Task: estimate the r2SCAN+rVV10 result for an unsupported (110) slab of rutile SnO2 (space group P42/mnm) containing 2 cation layers (bare) (remark: not checked against measurements).
Answer: σ_surf along the 3.20 Å cell vector (tension-positive convention) 3.61 N/m, surface stress τ transverse to the 3.20 Å unit-cell edge (τ > 0 tensile) 0.04 N/m and magnitude of the surface shear stress along the 3.20 Å cell edge 0.00 N/m